First-principles data

According to r2SCAN, with faces that a learned potential relaxed and DFT didn't, wolframite InTaO4 (P2/c) has a formation energy of a 5 nm particle, from slabs that a learned potential relaxed and DFT didn't of -2.498 eV per atom.
According to r2SCAN, with faces that a learned potential relaxed and DFT didn't, Ce2N2BrCl (P4mm, no. 99) has a formation energy of a 5 nm particle, from slabs that a learned potential relaxed and DFT didn't of -1.946 eV per atom.